At the Stillinger-Weber (force field) level, monoclinic ZnCdHg₂S₄ (Pm, monoclinic) (superlattice, 3/3 stacking) shows a mean atomic volume of 24 Å^3/atom.
At the SevenNet-0 (machine-learned potential) level, tetragonal Mn₂NiCuSb₂ (P4̄m2, tetragonal) shows a mean atomic volume of 18 Å^3/atom.
According to DFT (LDA), rhombohedral CoNiSi₄ (R3̄m, rhombohedral) has a mean atomic volume of 12 Å^3/atom.
At the GFN1-xTB (tight binding) level, monoclinic In₂AlGaN₄ (Pm, monoclinic) (superlattice, 1/1 stacking) shows a mean atomic volume of 15 Å^3/atom.
At the rev-vdW-DF2 level, SnGe3S2TeSe (Pm) (1 + 1 superlattice) shows a mean atomic volume of 25 Å^3/atom.
According to PBE+D3(BJ), Mo2TeSSe2 (R3m) (2 + 2 superlattice) has a mean atomic volume of 20 Å^3/atom.
According to DFT-PBE, Ni7Si4 (P-6m2) has a mean atomic volume of 12 Å^3/atom.
At the DFT-r2SCAN level, rhombohedral Ni₂SeS (R3m, rhombohedral) (superlattice, 2/2 stacking) shows a mean atomic volume of 15 Å^3/atom.